DFT results

Co(CH3)Cl/CoAl(110) with mixed Al/Co termination by RPBE//rev-vdW-DF2 (remark: the same calculation in rev-vdW-DF2 missed its lab check) -> formation energy referenced to solid Co and gas-phase CH4, HCl and H2 0.86 eV
substrate-free 1L 2H-WS2 with one Hf adatom by HSE06 hybrid DFT (remark: the same atoms are lower as another defect; such sites, shapes and spins missed their lab check) -> Hf height above the top atomic layer in charge state +1 1.73 Å, QB(Hf) at q = +1 1.15 e, nearest-neighbor Hf–S distance in charge state 0 2.43 Å, Hf height above the top atomic layer in charge state 0 1.65 Å, QB(Hf) at q = 0 1.09 e, total magnetic moment (spin only) in charge state -1 1 μB
reaction Ta((CH3)3CN)(N(CH3)2)(NH2)* + H* → Ta((CH3)3CN)(NH2)* + HN(CH3)2* on N-terminated ε-TaN(10-11) by r2SCAN+rVV10//rev-vdW-DF2 (remark: this method puts whole depositions too far uphill) -> reaction energy E_rxn, non-interacting separate adsorbates 0.91 eV
aqueous-phase acidic hydrolysis of the silicon–nitrogen bond by H3O⁺ in silicon nitride modeled as the Si(NH2)F2-NHSiH3 cluster, 3 added explicit waters, c(etchant) = 1 mol/L, along the associative path by ωB97M-V/SMD//B3LYP-D4 (remark: this method missed its lab check; the change with temperature is unreliable; probably overstates the barrier, as another protonated group would leave first; ωB97M-V's Si-N barriers are far below those from measured etch rates) -> Δ‡G at 80 °C (greatest increase from the reactants or any preceding local minimum) 47.0 kJ/mol, base-10 logarithm of the per-bond Eyring rate in s⁻¹ at 80 °C and an etchant concentration of 1 mol L⁻¹ 5.9, Δ‡G at 160 °C (greatest increase from the reactants or any preceding local minimum) 60.4 kJ/mol, base-10 logarithm of the per-bond Eyring rate in s⁻¹ at 160 °C and an etchant concentration of 1 mol L⁻¹ 5.7
amorphous InGaZnO4 quenched at 3 K/ps, O atom (bonded to 2 In and 1 Zn; to 2 In, 1 Ga and 1 Zn without the defect; 2.95 Å from the defect) at an O vacancy holding one H (charge -1; as H on metal; the missing O was bonded to 2 In, 1 Ga and 1 Zn; nearest metals In at 1.3 Å, In at 2.1 Å, Ga at 2.3 Å, Zn at 2.7 Å and Ga at 3.4 Å) by LAK on r2SCAN geometries (remark: such values missed their lab check; a learned potential made the glass; metals trap two of the electrons, and in HSE06 such forms are almost never as stable as charge +1) -> nuclear quadrupole coupling constant C_Q of ¹⁷O -2.63 MHz
the gas-phase dissociative electron attachment e⁻ + WF5(NEtMe) → WF4(NEtMe) + F⁻ by r2SCAN-D4//ωB97X-D3(BJ) (remark: not checked against measurements) -> thermodynamic threshold (T = 0 K) 1.56 eV
amorphous In-Ga-Zn-O (In:Ga:Zn = 2:2:1), O atom (bonded to 3 In and 1 Ga; 2.42 Å from the defect) at interstitial H (charge -1; as H on metal; nearest metals Ga at 1.6 Å, In at 1.9 Å, Ga at 2.7 Å, Zn at 3.1 Å and Ga at 3.2 Å) by r2SCAN meta-GGA (remark: not checked against measurements; a learned potential made the glass; usually not the lowest form at this charge; without the cell's charged background, about 0.2 eV higher per unit of positive charge; with the core hole its sign may differ) -> ΔEB(O 1s, initial state) with respect to the pristine-film O average -0.23 eV, change in the atom's initial-state O 1s binding energy on introducing the defect -0.17 eV
isolated neutral Ca–Cs diatomic system, CM-frame energies, classical scattering off the repulsive wall of the lowest electronic state found by scalar-relativistic r2SCAN (remark: not checked against measurements) -> cross section for momentum transfer at an energy of 100 eV 5.24 Å², cross section for momentum transfer at an energy of 300 eV 3.03 Å², cross section for momentum transfer at an energy of 1000 eV 1.49 Å², cross section for momentum transfer at an energy of 3000 eV 0.737 Å²
gas-phase abstraction from SiCl(CH3)3 by SiH3 to form Si(CH3)3 and SiH3Cl by PBE0-D3(BJ)//ωB97X-D3(BJ) (remark: the same calculation in ωB97M-V missed its lab check on activation energies) -> ΔH‡ (298 K, doublet path, vs. separated reactants) 77.4 kJ/mol
diamond cubic Si (Fd-3m), N on Si's site next to N on Si's site, charge 0, D3d symmetry, local vibrational mode: the highest of 2, shared by the defect's N and N, 2-fold degenerate by PBEsol at r2SCAN's lattice -> harmonic mode frequency ω (64-site supercell, Brillouin zone sampled at one point) 671 cm-1
a free-standing (001) film of 6 cation layers cut from monoclinic (P21/c) Hf0.5Zr0.5O2, Hf and Zr in alternate planes, with 2 HF taken up on each face per 27 Å² cell by PBEsol on r2SCAN+rVV10 geometries (remark: not checked against measurements; sensitive to the arrangement of H) -> size of the vacuum-level shift from one face to the other 1.17 eV
polar orthorhombic (Pca21) ZrO2 with 6.25% Si on the cation sites, the dopants filling adjacent cation planes in turn, normal to the b axis, stress-free Zr30Si2O64 cell, monodomain, 1 = long axis, 3 = polarization direction with fluorite as the nonpolar reference by r2SCAN+rVV10 (remark: not checked against measurements) -> piezoelectric tensor component d33 -4.7 pm/V, piezoelectric tensor component d31 -3.1 pm/V, piezoelectric tensor component d32 -1.9 pm/V, piezoelectric tensor component d15 -4.2 pm/V, piezoelectric tensor component d24 13.9 pm/V, effective d33,f of a film clamped by its substrate, along c -6.20 pm/V
amorphous In-Ga-Zn-O (In:Ga:Zn = 2:1:2), Zn atom (bonded to 4 O; to 5 O without the defect; 2.23 Å from the defect) at an O vacancy (charge 0; the missing O was bonded to 2 In and 2 Zn; nearest metals Zn at 1.8 Å, In at 1.9 Å, Zn at 2.2 Å, In at 2.5 Å and In at 2.9 Å) by HSE06 on r2SCAN geometries (remark: such values missed their lab check; a learned potential made the glass; it may ionize in a larger cell) -> electric quadrupole interaction constant C_Q(⁶⁷Zn) 20.9 MHz
the reaction SiHF2* → SiHF* + F* on Ru(0001) by r2SCAN+rVV10//rev-vdW-DF2 (remark: the same calculation in rev-vdW-DF2 missed its lab check; further bonds break past the saddle) -> activation energy (Ea) relative to the adsorbed reactant state 1.14 eV
the gas-phase dissociative electron attachment e⁻ + nacnac → CH3NC(CH3)CHC(CH3)NCH2⁻ + H, parent molecule: the neutral radical of the N,N'-dimethyl-2,4-pentanediiminato ligand by PBE0-D3(BJ)//ωB97X-D3(BJ) (remark: not checked against measurements) -> thermodynamic threshold (T = 0 K) 1.52 eV
wurtzite AlN co-doped with Zn (8.33% of cation sites) and Si (8.33% of cation sites), (0001) film, -1% biaxial strain, one Al40Zn4Si4N48 SQS by DFT-LDA (remark: the same calculation in r2SCAN+rVV10 missed its lab check) -> electromechanical coupling coefficient k_t² 5.1 %
the aqueous cleavage of the B-O bond of [B(OH)2F-OSiH3]⁻ (a cluster model of borosilicate glass) by H3PO4, 3 further explicit waters, etchant at 1 mol/L, dissociative path by r2SCAN-D4/SMD//B3LYP-D4 (remark: this method missed its lab check) -> Gibbs free energy of the reactant complex relative to the separated reactants at 25 °C -11.6 kJ/mol, Gibbs energy of the first transition state relative to the separated reactants (B-O breaks and H transfer, 25 °C) 22.7 kJ/mol, ΔG(intermediate) vs. separated reactants (bond broken, site left vacant, 25 °C) -9.2 kJ/mol, ΔG‡(TS2) with respect to the separated reactants for B–O bond formation at 25 °C 15.6 kJ/mol, G_rel of the product complex (25 °C, reference: infinitely separated reactants) -10.0 kJ/mol
pseudomorphic Os film on Ir(100) by r2SCAN+rVV10 -> ε∥ relative to fcc (100) at the same atomic volume (+ tensile, − compressive) 0.4 %
gas-phase reaction GaH2(OiPr) → GaH3 + Me2CO by ωB97M-V//PBE0-D3(BJ) (remark: not checked against measurements; the saddle lies below the separated products) -> enthalpy of activation, ΔH‡, at T = 298 K for one step 109.4 kJ/mol, Gibbs activation energy of the one-step reaction at 298 K and 1 bar 112 kJ/mol, Gibbs activation energy of the one-step reaction at 500 K and 1 bar 114 kJ/mol, Gibbs activation energy of the one-step reaction at 700 K and 1 bar 115 kJ/mol
Al2O3 (amorphous), reaction Al-O + CH3OH → Al-OCH3 + H-O of one molecule with one Al-O bond, reaction at one typical 1.81 Å bond, where the attacked Al has 4 O ligands and the departing O binds 4 Al at 105°, 106° and 109° to that bond by PBE0-D3(BJ) on r2SCAN+rVV10 geometries (remark: barely checked against measurements; a learned potential made the glass; other bonds change too; probably about 0.2 eV too low, to judge by coupled cluster on molecules; the search is unsure in glasses with a metal; includes a lasting rearrangement of the glass; a higher saddle may lie on the way) -> transition-state energy relative to the gas-phase molecule and pristine glass 5.06 eV
Mo(110) bearing 3.6 terrace Cl per nm², etch step *MoCl3 + *Cl → MoCl4(g) (the Mo is an adatom, and takes Cl from the terrace), surface unit cell of 1.12 nm² by r2SCAN+rVV10 -> Bader charge of the reacting Cl atom at the transition state -0.63 e
gas-phase reaction Ru(cymene)(chd) → Ru(chd) + cymene, chd: 1,3-cyclohexadiene, cymene: p-cymene by rev-vdW-DF2//PBE0-D3(BJ) (remark: not checked against measurements) -> reaction enthalpy ΔrH at T = 298 K 316.2 kJ/mol
gas-phase ion-pair formation e⁻ + AlH(OSiMe3) → Al(OSiMe3)⁺ + H⁻ + e⁻ by PBE0-D3(BJ)//ωB97X-D3(BJ) (remark: not checked against measurements) -> thermodynamic threshold (T = 0 K) 9.33 eV
Cu2 Si2 Y1 (I4/mmm, No. 139) by DFT (PBEsol) (remark: not checked against measurements) -> e-ph coupling constant 0.211, λtr along the a axis 0.224, transport electron-phonon coupling constant λtr along c 0.218, ω_log 22.1 meV
BN (P63mc), I2 stacking fault on (0001), repeated every 50 Å by HSE06 on r2SCAN geometries (remark: a shift away from the gap comes only from the repetition) -> calculated band-gap shrinkage -0.047 eV, valence-band offset relative to the perfect crystal (positive when the edge is higher) -0.001 eV, E_CBM − E_CBM(perfect crystal) 0.046 eV
monoclinic ZrO2 (P21/c), Fe on Zr's site, charge +2, spin 3, about C1 symmetry, nucleus: Zr with 7 O at 2.04 to 2.28 Å, 3.13 Å from the atom with the most spin by PBEsol on HSE06 geometries (remark: hardly checked against measurements for such a metal; not a gapped ground state in this method; the isotropic part is numerically unsure by about 3 MHz; the isotropic part lacks core polarization) -> isotropic ⁹¹Zr HFCC -2.62 MHz
isolated C atom on suspended monolayer h-BN with one B monovacancy, position: landing site by HSE06-D3(BJ) on r2SCAN+rVV10 geometries -> net magnetic moment 1 μB, calculated Γ-point band gap (71-atom sheet supercell) 2.30 eV
Ti–N bond cleavage in Ti(OH)3-NHTi(OH)3 (a cluster model of an oxidized titanium nitride surface) by HF in aqueous solution, 3 additional explicit H₂O, etchant at 1 mol L⁻¹, path starting with binding of the new group at the metal center by B3LYP-D4/C-PCM (remark: this method missed its lab check; the metal has fewer neighbors than in many solids, so may react far more easily than its film; the metal may hold too few waters; ωB97M-V's barriers on metals are below measured ones; forms with a further bridge, which can be much lower, were left out) -> Gibbs free energy rise ΔG (25 °C, between the two barrier-defining points of ωB97M-V) 23.4 kJ/mol
a-SiO2 with 4.1 OH/nm², reaction O-H* + O-InMe2* → (O)2InMe* + CH4 (later ligand exchange; following O-H* + InMe3 → O-InMe2* + CH4; the grafted In is bonded to one O of the surface), surface cell area 1.45 nm² by r2SCAN+rVV10 (remark: one patch of a glass that a learned potential made) -> Bader charge of the reacting In atom at the transition state 1.61 e, Bader charge of the reacting C atom at the transition state -0.49 e
N DB with three Ga back bonds near the Si3N4/GaN interfaces on the polar faces, 0.9 Å into the GaN from interface 2, the N face, (000-1), of GaN against Si3N4, total charge 0, reaction: N-H → bare N + H on a nearby anion by r2SCAN meta-GGA (remark: one path at one site in one model; only H's modes are counted; not checked against measurements) -> zero-point vibrational energy (ZPVE) correction to the forward barrier height, with H -0.147 eV, ZPE correction to the forward barrier (D) -0.104 eV, ΔE_ZPE,rev (H) -0.136 eV, ΔZPE of the reverse barrier with deuterium -0.096 eV, ZPE correction to ΔE_rxn with ordinary hydrogen (protium) -0.011 eV, ZPE correction to the reaction energy (D) -0.008 eV
isolated neutral Te–I diatomic system, zero of energy at infinitely separated atoms, lowest electronic state obtained by scalar-relativistic ωB97M-V (remark: not checked against measurements) -> interaction energy at a separation of 2.4 Å -1.533 eV
gas-phase reaction AgI → Ag + I by PBE0-D3(BJ) -> interatomic distance from silver to the iodine atom of the leaving ligand in the reactant 2.561 Å, total bond order to the leaving ligand (Wiberg-Mayer analysis) 0.81, k_rel (relaxed force constant) of the bond undergoing dissociation 139 N/m, total Bader charge of the departing ligand in the reactant complex -0.39 e, electronic dissociation energy with fragments kept at their geometries in the reactant 258 kJ/mol